N on O's site in amorphous In-Ga-Zn oxide (In:Ga:Zn = 3:2:1), at an O site originally bonded to Ga at 1.88 Å, Ga at 1.89 Å, In at 2.25 Å, In at 2.29 Å, Fermi level at the conduction band minimum, against ½N2 and ½O2 by DD-PBE0 (remark: a learned potential made the glass; not checked against measurements, and a related check on crystals missed; a single hole may be bound too weakly; one site in one model) -> energy of formation for charge state 0 4.91 eV